Task: estimate the PBEsol result for KBa2TaO5 (space group Immm).
Answer: Voigt–Reuss–Hill shear modulus 29.48 GPa, VRH Young's modulus 79.71 GPa, ν_VRH 0.352, longitudinal sound speed in the polycrystalline material 4.575 km s⁻¹ and isotropic aggregate VS 2.188 km s⁻¹

Task: estimate the PBEsol result for Ag2CdSiTe4 (space group I-42m).
Answer: Voigt–Reuss–Hill shear modulus 15.16 GPa, VRH Young's modulus 41.17 GPa, stiffness matrix element C11 61.39 GPa, stiffness matrix element C12 41.79 GPa and stiffness matrix element C13 42.33 GPa